First-principles data

compound	symmetry	case	method	remark	mean Fermi velocity [×10⁵ m/s]
lutetium ruthenium boride (LuRuB2)	#62	r2SCAN structure, axes b < a < c	DFT-r2SCAN	-	2.01
IrTe2	C2	r2SCAN structure, axes b < a < c	DFT-PBEsol	without dispersion, so weakly bound layers or chains may lie too far apart	5.53